Computed values

| Compound | Space group | Case | Method | Remark | Result |
|---|---|---|---|---|---|
| aqueous cleavage of the Si-O bond of SiF-O at a corner of the prism Si6O9, on the edge between its two triangles, whose other corners bear H (a cluster model of SiO2) by HF2⁻ | - | 3 extra explicit H2O, [etchant] = 1 M, associative pathway | LC-ωPBE-D3(BJ)/SMD//B3LYP-D4 | this method missed its lab check | G(reactant complex) − G(separated reactants) at 25 °C 33.8 kJ mol⁻¹; G(TS1) − G(separated reactants) for Si–F formation at 25 °C 44.1 kJ mol⁻¹; free-energy difference at 25 °C (first intermediate, an adduct, minus separated reactants) 15.1 kJ mol⁻¹; ΔG(TS2, Si–F formation + H transfer) vs. separated reactants at 25 °C 28.1 kJ mol⁻¹; Gibbs free energy of the second intermediate (adduct) relative to the separated reactants at 25 °C 21.5 kJ mol⁻¹; G(INT3, adduct) − G(separated reactants) at 25 °C 8.3 kJ mol⁻¹ |
| 6-atom Ru cluster on hydroxylated monoclinic HfO2(-111), with 2.3 terminal OH and 2.3 bridging OH per nm² | - | minimum-energy configuration found, non-reacted with the surface | r²SCAN+rVV10 | this method missed its lab check; the intact adatom is only metastable; rests on an intact structure that is metastable against reacting with the surface | Eb/n relative to isolated adatoms (positive = attractive) 1.48 eV; dissociation energy for loss of one atom as an isolated adatom 2.48 eV |
| Ti3SiC2 | P63/mmc | interstitial beryllium atom (Be_i) | PBEsol on r²SCAN geometries | not checked against measurements | E_sol(Be) vs. bulk Be 0.39 eV |
| SiO2/4H-SiC (polar faces) | - | C atom (bonded to 4 Si at 1.79 to 1.86 Å; 2.8 Å from the defect's centre; 1.6 Å into the 4H-SiC from the interface at the Si face (0001) of 4H-SiC) at interstitial H (charge 0; spin moment 1 μB; 1.2 Å into the amorphous SiO2 from the interface at the Si face (0001) of 4H-SiC) in a stack | r²SCAN ΔSCF on HSE06 geometries | atoms' shifts narrowly missed their lab check; one small model of the interface; the mean of any spin-split line | C 1s binding energy minus its average over interior sites of the 4H-SiC without the defect -0.71 eV |
| individual cobalt adatom on a two-monolayer pseudomorphic ruthenium film on Pt(111) | - | - | r²SCAN+rVV10 | not checked against measurements; the added element's arrangement is assumed | lowest-barrier direction's hop activation energy 0.265 eV |
| gaseous MoCp(CO)(NO) | - | name: carbonyl(cyclopentadienyl)(nitrosyl)molybdenum | binary-encounter-Bethe (BEB) theory on G0W0 levels//ωB97X-D3(BJ) | not checked against measurements | total electron ionization cross section at 8 eV 0.180 Å²; total electron ionization cross section at 10 eV 1.26 Å²; total electron ionization cross section at 12 eV 2.78 Å²; total electron ionization cross section at 15 eV 5.07 Å²; total electron ionization cross section at 20 eV 10.0 Å²; total electron ionization cross section at 30 eV 17.2 Å² |
| HfO2:(Ba,Mo) in the polar Pca2₁ phase, on 3.12% and 3.12% of cation sites respectively | - | zero external stress, one special quasi-random Hf30BaMoO64 cell, domain-wall-free switching with interchange of the spacer and polar layers | DFT-LDA | not checked against measurements | reaction energy of polarization switching, E_final − E_initial, without dopant rearrangement 0.4 meV per formula unit; ferroelectric polarization Ps along c, half of the total reversal 2P_s 56.2 μC/cm2 |
| aqueous conversion of [Pb(C2H3O2)2(H2O)] (roughly square pyramidal, singlet, ligand bound by 4 carboxyl O) to [Pb(C2H3O2)2] (pyramidal, with the ion at the apex, singlet, ligand bound by 4 carboxyl O) | - | balanced by liquid water; ligand, in any protonation state: acetate | PBE0-D3(BJ)/SMD//B3LYP-D4 with no outer waters | not checked against measurements | standard ΔG at 25 °C 0.3 kJ mol⁻¹ |